Calculated properties

La₃SbN (space group P6₃/mmc) / r2SCAN+rVV10 / absorptive part ε_2 of the interband dielectric function averaged from 800 to 2500 nm: 27
ScCuB₄ (space group Pbam) / r2SCAN / absorptive part ε_2 of the interband dielectric function averaged from 800 to 2500 nm: 21
Ca₂Os₂I (space group P6₃/mmc) / r2SCAN+rVV10 / absorptive part ε_2 of the interband dielectric function averaged from 800 to 2500 nm: 15
Sc₂MgAg₃ (space group P-3m1) / r2SCAN / absorptive part ε_2 of the interband dielectric function averaged from 800 to 2500 nm: 24
ZrTi₂Ga (space group P2/m) / r2SCAN / absorptive part ε_2 of the interband dielectric function averaged from 800 to 2500 nm: 41
La₄ZnGa₂ (space group R-3m) / r2SCAN / absorptive part ε_2 of the interband dielectric function averaged from 800 to 2500 nm: 38
Sr₂Au₇Ga₂ (space group C2/m) / r2SCAN / absorptive part ε_2 of the interband dielectric function averaged from 800 to 2500 nm: 42
Y₃InN (space group P6₃/mmc) / r2SCAN / absorptive part ε_2 of the interband dielectric function averaged from 800 to 2500 nm: 22
YNbSi (space group I4/mmm) / r2SCAN / absorptive part ε_2 of the interband dielectric function averaged from 800 to 2500 nm: 33
MgRhCuAu (space group Pmmm) / r2SCAN / absorptive part ε_2 of the interband dielectric function averaged from 800 to 2500 nm: 28
TiMoRh₆ (space group P4/mmm) / r2SCAN / absorptive part ε_2 of the interband dielectric function averaged from 800 to 2500 nm: 56
Ti₃WNi₂ (space group P4/mmm) / r2SCAN / absorptive part ε_2 of the interband dielectric function averaged from 800 to 2500 nm: 40
Ni₃RhSi₄ (space group Pm) / r2SCAN / absorptive part ε_2 of the interband dielectric function averaged from 800 to 2500 nm: 20
Ti₄MoIr₅ (space group P4/mmm) / r2SCAN / absorptive part ε_2 of the interband dielectric function averaged from 800 to 2500 nm: 19
Ca₄PdPt₂Ag (space group R-3m) / r2SCAN / absorptive part ε_2 of the interband dielectric function averaged from 800 to 2500 nm: 32
MgZrIn₂ (space group Cmmm) / r2SCAN / absorptive part ε_2 of the interband dielectric function averaged from 800 to 2500 nm: 33
La₂NbIr₄Ge₃ (space group P-4m2) / r2SCAN / absorptive part ε_2 of the interband dielectric function averaged from 800 to 2500 nm: 28
Y₂CoRu₃Si₄ (space group P-4m2) / r2SCAN / absorptive part ε_2 of the interband dielectric function averaged from 800 to 2500 nm: 23
Y₃Ir₂Sn₄ (space group C2/m) / r2SCAN / absorptive part ε_2 of the interband dielectric function averaged from 800 to 2500 nm: 27
Hf₄Co₃Al₁₆ (space group P4/mmm) / r2SCAN / absorptive part ε_2 of the interband dielectric function averaged from 800 to 2500 nm: 38
HfZrPt₄Al₂ (space group P-6m2) / r2SCAN / absorptive part ε_2 of the interband dielectric function averaged from 800 to 2500 nm: 14
Sc₃CuIn₃Si₂ (space group P-62m) / r2SCAN / absorptive part ε_2 of the interband dielectric function averaged from 800 to 2500 nm: 29
La2MgPd3Sb4 (space group P-4m2) / r2SCAN / absorptive part ε_2 of the interband dielectric function averaged from 800 to 2500 nm: 18
Ti₄CuInN₂ (space group P-6m2) / r2SCAN / absorptive part ε_2 of the interband dielectric function averaged from 800 to 2500 nm: 38